When Pd₅CoGe₃ (Amm2) is calculated with WC, the computed Eg is 0.00 eV.